First-principles data

harmonic transition-state theory on rev-vdW-DF2 run on NH3* → NH2* + H* on ethylbenzene-precovered Ru(10-15) (1.8 molecules/nm²), 1.69 nm² cell, PhEt: ethylbenzene (remark: this method missed its lab check on clean surfaces' barriers) finished: log10 of the forward rate constant in s⁻¹ (200 °C) = 4.4, log10 of the forward rate constant in s⁻¹ (300 °C) = 5.9, log10 of the forward rate constant in s⁻¹ (400 °C) = 7.0, log10 of the backward rate constant in s⁻¹ (300 °C, per site at unit coverages) = -1.3
harmonic transition-state theory on r²SCAN+rVV10//rev-vdW-DF2 run on reaction Ru(C6H6)(chd)* → Ru(C6H6)* + chd* on Al-terminated RuAl(100) precovered with 6.2 CH3 per nm², 1.61 nm² cell, chd: 1,3-cyclohexadiene (remark: the same calculation in rev-vdW-DF2 missed its lab check on clean surfaces' barriers; the path may rise further; only an estimate, as no saddle converged; may be too fast, as any rise to the separated fragments isn't counted; further bonds break past the saddle) finished: log10 of the forward rate constant in s⁻¹ (200 °C) = -35.1, log10 of the forward rate constant in s⁻¹ (300 °C) = -26.9, log10 of the forward rate constant in s⁻¹ (400 °C) = -21.1, log10 of the reaction probability per collision from the gas (300 °C, if the layer doesn't block it) = -37.2
harmonic transition-state theory on r²SCAN+rVV10//rev-vdW-DF2 run on elementary step *Hf(NH2)Cl4 → *Hf(HCl)(NH)Cl3 on the Hf/N-terminated (100) surface of HfN (remark: the same calculation in rev-vdW-DF2 missed its lab check on barriers; no saddle was found on the path) finished: log10 of the forward rate constant in s⁻¹ (200 °C) = -5.0, log10 of the forward rate constant in s⁻¹ (300 °C) = -1.5, log10 of the forward rate constant in s⁻¹ (400 °C) = 0.9
harmonic transition-state theory on r²SCAN+rVV10//rev-vdW-DF2 run on dissociation of adsorbed Al(CH3)3 into adsorbed Al(CH3)2 and CH3 on the (101) surface of θ-CuAl2, Al/Cu-terminated (remark: the same calculation in rev-vdW-DF2 missed its lab check on barriers; it probably has a faster way to split) finished: log10 of the forward rate constant in s⁻¹ (200 °C) = 12.7, log10 of the forward rate constant in s⁻¹ (300 °C) = 12.7, log10 of the forward rate constant in s⁻¹ (400 °C) = 12.7, log10 of the backward rate constant in s⁻¹ (300 °C, per site at unit coverages) = 7.9, log10 of the reaction probability per collision from the gas (300 °C) = 0.0
harmonic transition-state theory on RPBE//rev-vdW-DF2 run on reaction Ni(CH2CHCH2)(Cp)* + H* → Ni(CH2CHCH2)* + CpH* on Al/Ni-terminated NiAl(110) precovered with 10.7 H per nm², surface cell area 0.94 nm² (remark: the layer rearranges into a higher form than its reference, and a lower one may exist; the path may rise further; only an estimate, as no saddle converged; may be too fast, as any rise to the separated fragments isn't counted) finished: log10 of the forward rate constant in s⁻¹ (200 °C, per site at unit coverages) = -4.3, log10 of the forward rate constant in s⁻¹ (300 °C, per site at unit coverages) = -1.4, log10 of the forward rate constant in s⁻¹ (400 °C, per site at unit coverages) = 0.7
harmonic transition-state theory on r²SCAN+rVV10//rev-vdW-DF2 run on acac dissociation from adsorbed Al(acac)(CH3)2 to Al(CH3)2* + acac* on Cu(111), acac: acetylacetonate (remark: the same calculation in rev-vdW-DF2 missed its lab check on barriers; DFT didn't follow the whole path) finished: log10 of the forward rate constant in s⁻¹ (200 °C) = -0.6, log10 of the forward rate constant in s⁻¹ (300 °C) = 1.8, log10 of the forward rate constant in s⁻¹ (400 °C) = 3.5, log10 of the backward rate constant in s⁻¹ (300 °C, per site at unit coverages) = 11.5, log10 of the reaction probability per collision from the gas (300 °C) = -7.2
harmonic transition-state theory on RPBE//rev-vdW-DF2 run on the reaction Rh(Cp)* → Rh* + (Cp)* on Rh(211) (remark: an adsorbate's ring lies on the surface, and has nearly left its metal) finished: log10 of the forward rate constant in s⁻¹ (200 °C) = 6.6, log10 of the forward rate constant in s⁻¹ (300 °C) = 7.6, log10 of the forward rate constant in s⁻¹ (400 °C) = 8.4
harmonic transition-state theory on RPBE//rev-vdW-DF2 run on the reaction Co(acac)2* → Co(CH3C(O)CHC(CH2)O)(acac)* + H* on Co/Si-terminated CoSi(100) precovered with 20.5 Co per nm², 1.56 nm² cell, acac: acetylacetonate (remark: may include the slab's own magnetism; may be too fast, as any rise to the separated fragments isn't counted) finished: log10 of the forward rate constant in s⁻¹ (200 °C) = 5.0, log10 of the forward rate constant in s⁻¹ (300 °C) = 6.2, log10 of the forward rate constant in s⁻¹ (400 °C) = 7.1, log10 of the reaction probability per collision from the gas (300 °C) = -13.7
harmonic transition-state theory on RPBE//rev-vdW-DF2 run on decomposition of SiFI2* into SiI2* and F* over the Mo/Si-terminated (110) facet of MoSi2 in its tetragonal phase finished: log10 of the forward rate constant in s⁻¹ (200 °C) = -1.3, log10 of the forward rate constant in s⁻¹ (300 °C) = 1.2, log10 of the forward rate constant in s⁻¹ (400 °C) = 2.9, log10 of the backward rate constant in s⁻¹ (300 °C, per site at unit coverages) = 7.6
harmonic transition-state theory on rev-vdW-DF2 run on *HCHO → *HCO + *H on CH2CHCH2*-precovered Ir(111), 2.9 CH2CHCH2* nm⁻², surface cell area 1.03 nm² (remark: this method missed its lab check on clean surfaces' barriers; the saddle is mainly another motion than the bond's breaking) finished: log10 of the forward rate constant in s⁻¹ (200 °C) = 11.8, log10 of the forward rate constant in s⁻¹ (300 °C) = 11.9, log10 of the forward rate constant in s⁻¹ (400 °C) = 12.0, log10 of the backward rate constant in s⁻¹ (300 °C, per site at unit coverages) = 5.6
harmonic transition-state theory on r²SCAN+rVV10//rev-vdW-DF2 run on reaction ZrCp2Cl2* + H* → ZrCpCl2* + CpH* on Al-terminated D023-ZrAl3(110) (remark: the same calculation in rev-vdW-DF2 missed its lab check on barriers; a lower path, on which other bonds change too, may exist; only an estimate, as no saddle converged) finished: log10 of the forward rate constant in s⁻¹ (200 °C, per site at unit coverages) = -5.1, log10 of the forward rate constant in s⁻¹ (300 °C, per site at unit coverages) = -2.0, log10 of the forward rate constant in s⁻¹ (400 °C, per site at unit coverages) = 0.3, log10 of the backward rate constant in s⁻¹ (300 °C, per site at unit coverages) = -3.3
harmonic transition-state theory on optB88-vdW//rev-vdW-DF2 run on fragmentation of adsorbed SiI2N(CH3)2 into N(CH3)2 and SiI2 adspecies on Si-terminated Mo5Si3(110) (remark: the same calculation in rev-vdW-DF2 missed its lab check on barriers) finished: log10 of the forward rate constant in s⁻¹ (200 °C) = 8.5, log10 of the forward rate constant in s⁻¹ (300 °C) = 9.4, log10 of the forward rate constant in s⁻¹ (400 °C) = 10.1, log10 of the backward rate constant in s⁻¹ (300 °C, per site at unit coverages) = 2.6
harmonic transition-state theory on rev-vdW-DF2 run on elementary step SiH2SiH2* → 2SiH2* on CoSi2(110) (Co/Si-terminated) (remark: this method missed its lab check on barriers; the saddle has no imaginary mode on a rigid slab; the barrier may be far too high, as the path may not begin at the reactant's lowest pose) finished: log10 of the forward rate constant in s⁻¹ (200 °C) = 3.0, log10 of the forward rate constant in s⁻¹ (300 °C) = 4.8, log10 of the forward rate constant in s⁻¹ (400 °C) = 6.1, log10 of the backward rate constant in s⁻¹ (300 °C, per site at unit coverages) = 8.2
harmonic transition-state theory on RPBE//rev-vdW-DF2 run on elementary step BH2OC(CH3)(CHC(CH3)(O))(ads) → acac(ads) + BH2(ads) on the Mo(321) surface, acac: acetylacetonate (remark: a lower, chelated state may have been missed) finished: log10 of the forward rate constant in s⁻¹ (200 °C) = 7.7, log10 of the forward rate constant in s⁻¹ (300 °C) = 8.7, log10 of the forward rate constant in s⁻¹ (400 °C) = 9.3
harmonic transition-state theory on rev-vdW-DF2 run on reaction Hf(N(CH3)2)4* + H* → Hf(N(CH3)2)3* + HN(CH3)2* on Si-terminated HfSi(210) (axes b < c < a) (remark: this method missed its lab check on barriers; the saddle is only one stage's, and another may be higher; DFT didn't follow the whole path) finished: log10 of the forward rate constant in s⁻¹ (200 °C, per site at unit coverages) = 2.1, log10 of the forward rate constant in s⁻¹ (300 °C, per site at unit coverages) = 4.0, log10 of the forward rate constant in s⁻¹ (400 °C, per site at unit coverages) = 5.4, log10 of the backward rate constant in s⁻¹ (300 °C, per site at unit coverages) = -4.3
harmonic transition-state theory on r²SCAN+rVV10//rev-vdW-DF2 run on dissociation of adsorbed SiBr2N(CH3)2 into adsorbed N(CH3)2 and SiBr2 on Si/Ti-terminated C54-TiSi2(131) (axis setting a < b < c) (remark: the same calculation in rev-vdW-DF2 missed its lab check on barriers; a bond is so stretched that an adsorbate may be little more than its pieces; only an estimate, as no saddle converged; a reactant or product has no intact minimum; further bonds break past the saddle) finished: log10 of the forward rate constant in s⁻¹ (200 °C) = 3.7, log10 of the forward rate constant in s⁻¹ (300 °C) = 5.2, log10 of the forward rate constant in s⁻¹ (400 °C) = 6.4
harmonic transition-state theory on RPBE//rev-vdW-DF2 run on reaction AlCpI2* → AlI2* + (Cp)* on Al-terminated Ni2Al3(10-11) (remark: an adsorbate's ring lies on the surface, and has nearly left its metal) finished: log10 of the forward rate constant in s⁻¹ (200 °C) = 6.1, log10 of the forward rate constant in s⁻¹ (300 °C) = 7.3, log10 of the forward rate constant in s⁻¹ (400 °C) = 8.2
harmonic transition-state theory on RPBE//rev-vdW-DF2 run on dissociation of Al(CH3)3* into Al(CH3)2* and CH3* on the Al-terminated Al3Ta(110) slab precovered by N(CH3)2 at 3.6 per nm², surface cell area 1.4 nm² (remark: it may split as it lands; the saddle has no imaginary mode on a rigid slab; the layer rearranges into a higher form than its reference, and a lower one may exist; the barrier may be too low, as DFT didn't follow the whole path; the saddle is mainly another motion than the bond's breaking; the reactant is unbound in this method, so this means little) finished: log10 of the forward rate constant in s⁻¹ (200 °C) = -6.5, log10 of the forward rate constant in s⁻¹ (300 °C) = -3.7, log10 of the forward rate constant in s⁻¹ (400 °C) = -1.7
harmonic transition-state theory on optB88-vdW//rev-vdW-DF2 run on elementary step SiH4* → SiH3* + H* on NiSi(111) (Ni/Si termination, CH2CHCH2 precoverage 1.7 nm⁻²), surface cell area 1.16 nm² (remark: the same calculation in rev-vdW-DF2 missed its lab check on clean surfaces' barriers; it may split as it lands) finished: log10 of the forward rate constant in s⁻¹ (200 °C) = 11.0, log10 of the forward rate constant in s⁻¹ (300 °C) = 11.2, log10 of the forward rate constant in s⁻¹ (400 °C) = 11.3
harmonic transition-state theory on rev-vdW-DF2 run on reaction Ni(CH2CHCH2)2* + H* → Ni(CH2CHCH2)* + CH3CHCH2* on Ni-terminated δ-Ni2Si(100) (axes b < a < c) precovered with 7.6 H per nm², surface cell area 1.05 nm² (remark: this method missed its lab check on clean surfaces' barriers; the layer rearranges into a higher form than its reference, and a lower one may exist; may be too fast, as any rise to the separated fragments isn't counted) finished: log10 of the forward rate constant in s⁻¹ (200 °C, per site at unit coverages) = 6.7, log10 of the forward rate constant in s⁻¹ (300 °C, per site at unit coverages) = 7.8, log10 of the forward rate constant in s⁻¹ (400 °C, per site at unit coverages) = 8.5
harmonic transition-state theory on r²SCAN+rVV10//rev-vdW-DF2 run on adsorbed CHOH splitting into adsorbed CH and OH on the η2-CuAl(001) slab (Al/Cu-terminated, axes b < c < a) (remark: the same calculation in rev-vdW-DF2 missed its lab check on barriers) finished: log10 of the forward rate constant in s⁻¹ (200 °C) = 11.1, log10 of the forward rate constant in s⁻¹ (300 °C) = 11.5, log10 of the forward rate constant in s⁻¹ (400 °C) = 11.8, log10 of the backward rate constant in s⁻¹ (300 °C, per site at unit coverages) = -3.6